Simulation summary

GaSnSb in P-3m1, -3% uniaxial strain along [1-100] by r2SCAN => minimum optical phonon frequency ω_min at the Γ point (imaginary modes negative) 31.31 cm^-1
Ti2Mo2C3 in C2/m, +1.5% biaxial strain in the (001) plane by r2SCAN => minimum optical phonon frequency ω_min at the Γ point (imaginary modes negative) 177.7 cm^-1
InGaS2 in P21/m, +0.8% biaxial strain in the (010) plane by LDA => minimum optical phonon frequency ω_min at the Γ point (imaginary modes negative) 35.07 cm^-1
Ti5Ru3 in P4/mmm by MACE-MPA-0 (machine-learned potential) => minimum optical phonon frequency ω_min at the Γ point (imaginary modes negative) 75.92 cm^-1